Computed values

[optB88-vdW//r2SCAN+rVV10] bare TiN(100), dicarbonyl(cyclopentadienyl)(ethyl)ruthenium adsorbed on a full inhibitor layer of acetic acid (bound by AcOH → C2H3O2* + ½ H2; 5.6 per nm²), less one molecule per cell,, 1.78 nm² cell (remark: not checked against measurements): energy change on adsorption of the intact molecule (negative if bound) = -1.36 eV
[transition-state theory on r2SCAN+rVV10] bare W(110), reaction Mo(cht)(CO)3 → Mo(cht)(CO)3* (between the inhibitors; Mo(cht)(CO)3 = tricarbonyl(cycloheptatriene)molybdenum) at a full inhibitor layer of 3-hexyne (bound by hexyne → C6H9* + ½ H2; 3.4 per nm²), less one molecule per cell,, 1.48 nm² cell, gas at 10 Pa (remark: not checked against measurements; from a constrained structure, not a true saddle; the top may be a constrained point on the way into the layer; with estimated vibrations): log10 of the site-normalised net rate (s⁻¹) at 150 °C, parallel reactions not considered = 2.7, log10 of the site-normalised net rate (s⁻¹) at 250 °C, parallel reactions not considered = 1.4, log10 of the site-normalised net rate (s⁻¹) at 350 °C, parallel reactions not considered = 0.5
[HSE06-D3(BJ)//r2SCAN+rVV10] methyl-terminated amorphous SiO2 with residual OH (2.8 Si-CH3 and 1.4 OH per nm²), a model of SiOCH, reaction O-H* + Ru(tmm)(CO)3 → O-Ru(CO)3(tmm·H)* (Ru(tmm)(CO)3 = tricarbonyl(trimethylenemethane)ruthenium) at a full inhibitor layer of (tert-butyl)(dimethylamino)dimethylsilane (bound by SiMe2(tBu)(NMe2) + H* → SiC6H15* + C2H7N; 0.7 per nm²), slab cell with a surface area of 1.45 nm² (remark: not checked against measurements; one patch of a glass that a learned potential made; the slab may have a lower form): ETS − E(separated reactants) = 1.25 eV, activation energy from the adsorbed state = 1.89 eV, change in transition-state energy due to the inhibitor (inhibited − uninhibited, most favorable site on each) = 0.81 eV, reaction energy with the products still adsorbed, referenced to the separated reactants = 0.30 eV
[transition-state theory on HSE06-D3(BJ)//r2SCAN+rVV10] amorphous HfO2 with 6.7×10¹⁴ OH/cm², (cyclopentadienyl)tris(dimethylamido)zirconium adsorbed on a full inhibitor layer of aniline (bound by aniline + OH* → C6H6N* + H2O; 4.2 per nm²), cell footprint 1.19 nm², gas pressure set to 10 Pa (remark: not checked against measurements; one patch of a glass that a learned potential made; with estimated vibrations): common logarithm of the fraction of sites occupied by the intact molecule at equilibrium at 250 °C, disregarding reactions = -8.3
[transition-state theory on optB88-vdW//r2SCAN+rVV10] clean Cu(111) surface, reaction Ru(tmm)(CO)3 → Ru(tmm)(CO)2* + CO* (Ru(tmm)(CO)3 = tricarbonyl(trimethylenemethane)ruthenium) at a full inhibitor layer of 1,2,4-triazole (bound by triazole → C2H2N3* + ½ H2; 5.4 per nm²), less one molecule per cell,, cell footprint 1.48 nm², gas pressure set to 10 Pa (remark: not checked against measurements; a spectator ligand has slipped on or left its metal; from a constrained structure, not a true saddle; the inhibitors move aside, over an unknown barrier; the product can fall back, so it assumes a further step that takes 1 s; with estimated vibrations): log10 of the site-normalised net rate (s⁻¹) at 150 °C, parallel reactions not considered = -22.5, log10 of the site-normalised net rate (s⁻¹) at 250 °C, parallel reactions not considered = -20.8, log10 of the site-normalised net rate (s⁻¹) at 350 °C, parallel reactions not considered = -19.5
[transition-state theory on r2SCAN+rVV10] bare Ru(0001), reaction Hf(NMe2)4 → C8H23HfN4* + H* (by C-H scission; Hf(NMe2)4 = tetrakis(dimethylamido)hafnium) at a full inhibitor layer of octylphosphonic acid (bound by OctPO3H2 → PC8H18O3* + ½ H2; 5.7 per nm²), less one molecule per cell,, 1.57 nm² cell, gas at 10 Pa (remark: not checked against measurements; from a constrained structure, not a true saddle; the reference layer relaxed to a lower form; with estimated vibrations): lg(A/s⁻¹) for the forward reaction of the adsorbed reactant, T = 250 °C = 8.6, log10[k(250 °C)/s⁻¹] for the adsorbed precursor state reacting = -49.9
[transition-state theory on optB88-vdW//r2SCAN+rVV10] clean Mo(110) surface, reaction C11H19O2* + H2 → Hthd + H* at a full inhibitor layer of 2,2,6,6-tetramethyl-3,5-heptanedione (enol) (bound by Hthd → C11H19O2* + ½ H2; 1.3 per nm²), cell footprint 1.54 nm², gas pressure set to 10 Pa (remark: r2SCAN+rVV10 missed its lab check on layers' densities and losses; a higher saddle may lie on the way): common logarithm of the rate coefficient for the reverse process (per second) at 250 °C = 9.4, log10 of the reaction probability at 250 °C = -25.1
[transition-state theory on optB88-vdW//r2SCAN+rVV10] amorphous MoO3 surface bearing 4.1 OH groups per square nanometer, a model of the native oxide on Mo metal, reaction O-[C6H11]* + Ru(EtCp)2 → O-Ru(EtCp)* + [C6H11]EtCp (Ru(EtCp)2 = bis(ethylcyclopentadienyl)ruthenium) at a full inhibitor layer of 3-hexyne (bound by hexyne + H* → C6H11*; 2.7 per nm²), less one molecule per cell,, cell footprint 1.46 nm², gas pressure set to 10 Pa (remark: not checked against measurements; one patch of a glass that a learned potential made; with estimated vibrations): log10 of the site-normalised net rate (s⁻¹) at 150 °C, parallel reactions not considered = -31.6, log10 of the site-normalised net rate (s⁻¹) at 250 °C, parallel reactions not considered = -25.8, log10 of the site-normalised net rate (s⁻¹) at 350 °C, parallel reactions not considered = -21.8
[transition-state theory on r2SCAN+rVV10] amorphous Si3N4 with 4.3 NH2 and 4.3 NH per nm², carrying the product of N-H* + MoO2(acac)2 → N-MoO2(acac)* + Hacac, H2 adsorbed, slab cell with a surface area of 2.33 nm² (remark: not checked against measurements; one patch of a glass that a learned potential made; the precursor's own reaction is doubtful; the reference surface relaxed to a lower form; the slab has a lower form): log10 of the pre-exponential for desorption of the adsorbed molecule without reaction, in s⁻¹, at 250 °C = 12.4, log10 k_des (k_des in s⁻¹) for desorption of the intact molecule at 150 °C = 12.7, log10 k_des (k_des in s⁻¹) for desorption of the intact molecule at 250 °C = 12.6, log10 k_des (k_des in s⁻¹) for desorption of the intact molecule at 350 °C = 12.6, log10 k_des (k_des in s⁻¹) for desorption of the intact molecule at 450 °C = 12.5
[r2SCAN+rVV10] amorphous Al2O3 with 7.2 OH per nm², carrying the product of O-H* + CoCp2 → O-Co(C5H5)* + CpH, H2 adsorbed, 1.11 nm² cell (remark: includes a rearrangement of the surface; one patch of a glass that a learned potential made; the precursor's own reaction is doubtful; the slab has a lower form): dipole moment change per cell upon adsorption (positive end outward = positive) = 0.37 e Å, zero-point energy correction to the adsorption energy = 0.17 eV, entropy change upon adsorption within the harmonic approximation, T = 250 °C, p = 1 bar = -125 J/(mol K)